{"compound": "amorphous oxide of In and Ga in the atomic ratio 1:5", "system": "60 Ga atoms, defect-free quenched configuration #7", "method": "r2SCAN", "remark": "not checked against measurements; a learned potential made the glass", "rms deviation of per-atom initial-state Ga 1s shifts from their mean [eV]": 0.32, "lowest initial-state Ga 1s BE shift relative to the site average [eV]": -0.68, "maximum initial-state Ga 1s CLS (site BE minus the atoms' mean BE) [eV]": 0.85}
{"compound": "amorphous oxide of In and Ga in the atomic ratio 1:2", "system": "48 Ga atoms, defect-free quenched configuration #7", "method": "r2SCAN", "remark": "not checked against measurements; a learned potential made the glass", "rms deviation of per-atom initial-state Ga 1s shifts from their mean [eV]": 0.24, "lowest initial-state Ga 1s BE shift relative to the site average [eV]": -0.39, "maximum initial-state Ga 1s CLS (site BE minus the atoms' mean BE) [eV]": 0.51}
{"compound": "a-InGaZnO (In:Ga:Zn = 1:2:1)", "system": "36 Ga atoms, defect-free quenched configuration #6", "method": "r2SCAN", "remark": "not checked against measurements; a learned potential made the glass", "rms deviation of per-atom initial-state Ga 1s shifts from their mean [eV]": 0.24, "lowest initial-state Ga 1s BE shift relative to the site average [eV]": -0.50, "maximum initial-state Ga 1s CLS (site BE minus the atoms' mean BE) [eV]": 0.61}